Calculated properties

compound & space group & case & functional & remark & result \\
\hline
Hf3TaSiGe & Aem2 & - & r2SCAN meta-GGA & - & energy of formation -0.69 eV/atom \\
TaWO5 & C2/c & - & MS2 & - & density of states within about 0.4 eV of the Fermi level 0.321 states/eV per atom \\
W3Pb & Pm-3n & - & r2SCAN+rVV10 & - & density of states within about 0.2 eV of the Fermi level 0.552 states/eV per atom \\
In3VO4 & Imm2 & - & PET-OMAD-S (machine-learned potential) & without LO-TO splitting & top optical phonon 797 cm-1 \\
CoIrPt4Al8 & C2/m & - & r2SCAN meta-GGA & - & volume 14.9 Å³/atom \\
Sc3CoIn3Ge2 & P-62m & - & r2SCAN meta-GGA & - & density 6.567 g/cm³; mean distance to the nearest neighbour 2.712 Å; lattice constant a 7.041 Å; lattice constant c 4.025 Å; mean distance from the In site to its 12 nearest neighbours 2.984 Å \\
Al3B4N6As & R3m & (0001) in-plane biaxial strain of +0.8% & DFT (PBEsol) & - & density of states within about 0.4 eV of the Fermi level 0.060 states/eV per atom; energy relative to the unstrained cell 1.710 meV/atom; mean in-plane stress, positive in tension 3.782 GPa \\
Be2Zn2STe3 & R3m & - & DFT (PBEsol) & doubtful & mean electronic relative permittivity 7.785; long-wavelength refractive index (mean over directions) 2.790 \\
TiSnS2Se2 & Cm & [010] axis strained uniaxially by -0.8% & r2SCAN+D3(BJ) & - & volume 22.9 Å³/atom \\
SrAgTeF & P4/nmm & - & DFT (PBEsol) & - & elastic constant C33 59.97 GPa; elastic constant C44 27.42 GPa; Poisson's ratio (Hill average) 0.310; longitudinal speed of sound in a polycrystal 3.607 km/s; transverse speed of sound in a polycrystal 1.893 km/s; elastic Debye temperature 225.4 K \\
SrMnWO6 & P312 & - & r2SCAN meta-GGA & - & volume 13.3 Å³/atom \\
Ag2Cu3CoSn2 & Pm & P = 8 GPa & MS1 & - & density of states within about 0.2 eV of the Fermi level 0.445 states/eV per atom \\